Simulation summary

hydrogen-terminated germanium (111) with one Ge-H bond per top-layer atom, etch step (*Ge)GeF3 + HF(g) → *GeH + GeF4(g) (HF breaking the last Ge-Ge back bond; once the site has reacted with 2 HF), simulation cell of 1.25 nm²
functional: r²SCAN+rVV10
zero-point correction to the adsorption energy before reaction: 0.07 eV

bare (101̄0) face of hexagonal wurtzite ZnO, ligand transfer O* + SOCl2 → O-SOCl* + Cl*, which hands Cl to a top Zn atom (originally bonded to 3 O), surface area of 1.34 nm² per cell
functional: r²SCAN+rVV10
zero-point correction to the adsorption energy before reaction: 0.01 eV
zero-point correction to the reaction energy (from the separated reactants to the product): 0.03 eV

chlorinated monoclinic HfO2(-111), with 9.2 Cl per nm², ligand transfer Cl* + Hhfac → hfac* + HCl, which hands hfac to a top Hf atom (originally bonded to 4 O and 3 Cl), 1.31 nm² cell
functional: r²SCAN+rVV10
remark: includes the strain of a crowded layer
zero-point correction to the adsorption energy before reaction: 0.01 eV

(0001)-oriented β-Si₃N₄ covered by NH₂ and NH species at respective areal densities of 6.0 and 6.0 per nm², etch step (*N)2(*NH)Ge(NH2) + HF(g) → (*N)2(*NH)GeF + NH3(g) (HF replacing NH2; Ge in place of the reacting Si atom), simulation cell of 1.50 nm²
functional: r²SCAN+rVV10
zero-point correction to the adsorption energy before reaction: 0.07 eV
zero-point correction to the reaction energy (from the separated reactants to the separated products): 0.03 eV

H-passivated Si(100)-(2×1), each dimer atom bonded to one H, reaction Si-H* + Si(OEt)4 → Si-Si(OEt)3* + EtOH (ligand exchange on a hydrogen-ended surface), A = 1.18 nm² per surface cell
functional: r²SCAN+rVV10
zero-point correction to the adsorption energy before reaction: 0.00 eV
zero-point correction to the reaction energy (from the separated reactants to the separated products): 0.05 eV

α-cristobalite SiO₂(101) with an F coverage of 4.9 nm⁻², ligand transfer F* + AlCl(CH3)2 → Cl* + AlF(CH3)2, which hands Cl to a top Si atom (originally bonded to 3 O and 1 F), surface area of 1.63 nm² per cell
functional: r²SCAN+rVV10
zero-point correction to the adsorption energy before reaction: 0.03 eV
zero-point correction to the reaction energy (from the separated reactants to the separated products): -0.02 eV

clean (112̄0) face of AlN, reaction Al(CH3)3(g) → Al(CH3)2* + CH3* (dissociative adsorption; Al(CH3)2 goes to the N atom and CH3 to the Al atom) at two bonded surface atoms (bare Al and bare N), A = 1.07 nm² per surface cell
functional: r²SCAN+rVV10
zero-point correction to the adsorption energy before reaction: 0.11 eV

OH-covered amorphous InGaZnO₄ (6.9 nm⁻²), etch step *In + *OH + HCl(g) → *In-Cl + H2O(g) (HCl turning OH into H2O, with its Cl going to In), surface area of 1.16 nm² per cell
functional: r²SCAN+rVV10
remark: one patch of a glass that a learned potential made; the surface is metastable, as it has a lower form
zero-point correction to the adsorption energy before reaction: 0.06 eV
zero-point correction to the reaction energy (from the separated reactants to the separated products): 0.05 eV

bare copper (110) facet, etch step CH3Cl(g) → CH3 (on 2 Cu) + Cl (on 2 Cu) (CH3Cl breaking its C-Cl bond), surface area of 1.08 nm² per cell
functional: r²SCAN+rVV10
zero-point correction to the adsorption energy before reaction: 0.02 eV
zero-point correction to the reaction energy (from the separated reactants to the product): -0.07 eV

otherwise H-covered 4H-SiC(000-1), reaction N2(g) → N2* (addition to dangling bonds; one N atom bonds to each site) at two neighbouring top atoms (bare C and bare C), 0.98 nm² cell
functional: r²SCAN+rVV10
zero-point correction to the adsorption energy before reaction: 0.01 eV
zero-point correction to the reaction energy (from the separated reactants to the product): 0.09 eV

clean rutile TiO₂(110) surface, etch step *TiBr + HBr(g) → *TiBr-Br + H (on 1 O) (HBr splitting its H-Br bond; once the site has reacted with 1 HBr), surface area of 1.15 nm² per cell
functional: r²SCAN+rVV10
remark: sensitive to the slab's thickness
zero-point correction to the adsorption energy before reaction: 0.06 eV

hydroxylated α-Al₂O₃(0001) with 15.3 bridging OH/nm², reaction O-H* + Zr(NMe2)4 → O-Zr(NMe2)3* + HNMe2 (first ligand exchange), A = 1.37 nm² per surface cell
functional: r²SCAN+rVV10
zero-point correction to the adsorption energy before reaction: 0.01 eV
zero-point correction to the reaction energy (from the separated reactants to the separated products): 0.01 eV

Ru(0001), with a quarter layer of O in hcp hollows (2×2), etch step HBr(g) → Br (on 1 Ru) + H (on 1 O) (HBr splitting its H-Br bond, starting over Ru and O), surface area of 1.01 nm² per cell
functional: r²SCAN+rVV10
zero-point correction to the adsorption energy before reaction: 0.04 eV
zero-point correction to the reaction energy (from the separated reactants to the product): 0.13 eV

Si₀.₅Ge₀.₅(100) (2×1) reconstruction with one H on each atom of the dimers, etch step (*Ge)2(*SiH)GeH + CF3(g) → (*Ge)2(*SiH)Ge• + CHF3(g) (CF3• taking H), surface area of 1.22 nm² per cell
functional: r²SCAN+rVV10
remark: one random arrangement of the alloy
zero-point correction to the adsorption energy before reaction: 0.02 eV
zero-point correction to the reaction energy (from the separated reactants to the separated products): 0.15 eV

clean tungsten (110) surface, reaction ZnEt2 → ZnEt* + Et* (dissociative adsorption), A = 1.13 nm² per surface cell
functional: r²SCAN+rVV10
zero-point correction to the adsorption energy before reaction: -0.02 eV
zero-point correction to the reaction energy (from the separated reactants to the product): -0.06 eV

otherwise clean GaN(101̄0) surface, reaction Zn(C2H5)2(g) + NH2* → NH(ZnC2H5)* + C2H6(g) (exchange with a surface group; the two bonds swap partners) at a surface Ga atom, with an H-terminated N neighbour, 1.32 nm² supercell
functional: r²SCAN+rVV10
zero-point correction to the adsorption energy before reaction: -0.01 eV
zero-point correction to the reaction energy (from the separated reactants to the separated products): -0.01 eV

clean (110) surface of GaAs, reaction Hf(NMe2)4 → Hf(NMe2)3* + NMe2* (dissociative adsorption), A = 1.35 nm² per surface cell
functional: r²SCAN+rVV10
zero-point correction to the adsorption energy before reaction: 0.06 eV
zero-point correction to the reaction energy (from the separated reactants to the product): 0.03 eV

clean cobalt (0001) surface, reaction MoF6 → MoF5* + F* (dissociative adsorption), A = 0.84 nm² per surface cell
functional: r²SCAN+rVV10
zero-point correction to the adsorption energy before reaction: -0.03 eV
zero-point correction to the reaction energy (from the separated reactants to the product): -0.02 eV

β-phase ZrF₄(100) with a single added ZrF₄ unit, ligand transfer F* + Hhfac → hfac* + HF, which hands hfac to the added Zr atom (originally bonded to 6 F), surface area of 1.54 nm² per cell
functional: r²SCAN+rVV10
zero-point correction to the adsorption energy before reaction: 0.01 eV
zero-point correction to the reaction energy (from the separated reactants to the separated products): -0.10 eV

bixbyite In₂O₃(111) with a bridging hydroxyl coverage of 3.4 OH/nm², reaction O-H* + SiMe3(NMe2) → O-SiMe3* + HNMe2 (first ligand exchange), A = 1.78 nm² per surface cell
functional: r²SCAN+rVV10
zero-point correction to the adsorption energy before reaction: 0.00 eV
zero-point correction to the reaction energy (from the separated reactants to the separated products): 0.08 eV

hydroxylated rutile SnO₂ (110) surface with terminal and bridging OH densities of 4.7 and 4.7 nm⁻² respectively, reaction O-H* + InCl3 → O-InCl2* + HCl (first ligand exchange), A = 1.29 nm² per surface cell
functional: r²SCAN+rVV10
remark: sensitive to the slab's thickness
zero-point correction to the adsorption energy before reaction: 0.01 eV

adsorbate-free TiN(100), etch step *Ti + *NH2 + HCl(g) → *Ti-Cl + NH3(g) (HCl turning NH2 into NH3; once the site has reacted with 2 HCl), surface area of 1.16 nm² per cell
functional: r²SCAN+rVV10
remark: its electronic state is in doubt
zero-point correction to the adsorption energy before reaction: -0.03 eV

Ga₂O₃(010) (β phase, bare surface), ligand transfer O* + CCl4 → O-CCl3* + Cl*, which hands Cl to a top Ga atom (originally bonded to 3 O), surface area of 1.37 nm² per cell
functional: r²SCAN+rVV10
remark: the surface is metastable, as it has a lower form
zero-point correction to the adsorption energy before reaction: 0.03 eV
zero-point correction to the reaction energy (from the separated reactants to the product): 0.05 eV

bare iridium (111) facet, etch step SF6(g) → 3 F (each on 1 Ir) + SF3 (near the surface, with no covalent bond to it), where the SF3 is held as a cation (SF6 breaking its S-F bond), surface area of 1.02 nm² per cell
functional: r²SCAN+rVV10
zero-point correction to the adsorption energy before reaction: 0 eV
zero-point correction to the reaction energy (from the separated reactants to the product): -0.15 eV